DFT results

Within GGA-PBEsol, a free-standing 2D crystal of MgGeTi2O6 is found to have a ΔE_f of -2.58 eV atom⁻¹. Within GGA-PBEsol, Y4O4TeSe [Cmmm] (remark: doubtful: the cell and its end members may not have kept one structure) is found to have an alloy formation enthalpy from the I4/mmm parent compounds Y2O2Te and Y2O2Se of 5.821 meV/atom. A neutral O vacancy in rutile-type ruthenium dioxide (supercell size: 24 atoms, chemical potential limit: O-rich) was studied in GGA-PBEsol, where its ΔE_f equals 3.95 eV. Within GGA-PBEsol, Zn incorporated on the Al sublattice (site 2 of 2) in ordered In0.5Al0.5N [P3m1] (site fraction 1/8) is found to have a lattice constant a of 3.321 angstrom, a lattice parameter c of 10.85 angstrom, a mean dopant-site bond length (CN = 4) of 2.071 angstrom and a relative change in mean atomic volume of 0.339 %.